DFT results

Within r2SCAN, Pb6SnTe7 [R-3m] (remark: without LO-TO splitting) is found to have a highest optical phonon frequency at Γ of 126 cm^-1.